DFT results

We ran TASK on V_O near the a-ZrO2/a-SiO2 interface (d = 4.1 Å from interface 2 into a-SiO2, local coordination 2 × Si) (remark: one site in one model; not converged with the cell's size; the same calculation in HSE06 missed its lab check) and found that its effective U for charge state +1 is -1.46 eV. When the reaction Si-OH + CH3OH → Si-OCH3 + H2O of one molecule with one Si-OH bond in a-SiO2 (1 OH per 6 Si, Si36O75H6 supercell) (attack at Si 4-fold coordinated by O, leaving O linked to 1 H and 1 Si with a 115° bond angle, one 1.62 Å bond chosen for low product energy) is calculated with rev-vdW-DF2 on r²SCAN+rVV10 geometries (remark: barely checked against measurements; the glass is a bond-switching model; probably about 0.2 eV too low, to judge by coupled cluster on molecules), the transition-state energy relative to the gas-phase molecule and pristine glass is 0.94 eV and the barrier height from the molecule's lowest-energy configuration adjacent to the bond is 1.54 eV. We ran B2GP-PLYP-D3(BJ)//ωB97X-D3(BJ) on the gas-phase ion-pair formation e⁻ + SnCl3(hfac) → SnCl3⁺ + hfac⁻ + e⁻ (hfac: hexafluoroacetylacetonato) (remark: not checked against measurements) and found that its thermochemical threshold at 0 K is 7.72 eV. When the (F_O–F_O) defect complex in wurtzite BeO (ground-state structure at each charge state q) is calculated with r²SCAN (remark: not checked against measurements), the lowest principal value of the force dipole tensor at defect charge q = 0 (positive when it dilates the crystal) is 3.4 eV, the median of the three elastic dipole tensor eigenvalues for the defect with charge 0 (positive when the crystal tends to expand) is 13.7 eV and the highest principal component of the elastic dipole tensor, P_max (charge state 0, positive for expansion of the host) is 19.4 eV. When the elementary step Al(CH3)2(ads) + CuCl(ads) → Al(CH3)2Cl(ads) + Cu(ads) on η2-CuAl(001) (Al/Cu termination, axes b < c < a) is calculated with r²SCAN+rVV10//rev-vdW-DF2 (remark: this method puts whole depositions too far uphill), the reaction energy with each species adsorbed separately is 0.14 eV. When Hf on Y's site next to N on O's site in cubic Y2O3 [Ia-3] (charge +1, spin 1/2, on the Y site with 6 O at a mean 2.28 Å, about C1 symmetry, nucleus: N with 1 Hf at 2.14 Å and 3 Y at 2.40 to 2.50 Å, part of the defect and with the most spin) is calculated with PBEsol on HSE06 geometries, the isotropic ¹⁴N hfcc is 15.0 MHz, the nitrogen-14 anisotropic hyperfine parameter (A∥ − a)/2 is 32.1 MHz, the ¹⁴N NQCC is 5.52 MHz and the atomic spin population (Voronoi partitioning) is 0.765 electrons. We ran r²SCAN+rVV10 on an isolated slab with 6 metal-atom layers built from bulk P21/c Hf0.5Zr0.5O2 in the (010) orientation (Hf and Zr ordered in alternating planes, 2 × (O → 2 F) per face per 27 Å² surface cell) (remark: not checked against measurements) and found that its σ_surf along the 5.11 Å cell vector (tension-positive convention) is 0.77 N/m, its τ⊥ (surface stress normal to the 5.11 Å cell edge, tension positive) is -0.77 N/m and its shear surface stress abs(f12) (axis 1 along the 5.11 Å lattice vector) is 0.79 N/m. When the (Cd_Ga–B_Ga) defect complex in wurtzite GaN [P63mc, hexagonal] (charge 0, spin 1/2, about C1 symmetry, nucleus: B with 4 N at 1.61 to 1.67 Å, part of the defect, 1.61 Å from the atom with the most spin) is calculated with r²SCAN on HSE06 geometries, the atomic spin population (Voronoi partitioning) is -0.012 electrons.